Task: estimate the r²SCAN result for Hf2Ni [Fd-3m].
Answer: density 12.63 g/cm³, energy above competing phases 41 meV/atom, cohesive energy 6.09 eV/atom and states at Fermi level 0.87 per eV per atom